DFT results

Calculations on ordered W0.25Mo0.75Te2 in #187 (+1% uniaxial strain along [1-100]) with r2SCAN+rVV10 (remark: doubtful) yield a mean electron mass of 0.56 m_e.
With AM05, we obtain for MgS2Sr in #123 a mean electron mass of 0.20 m_e.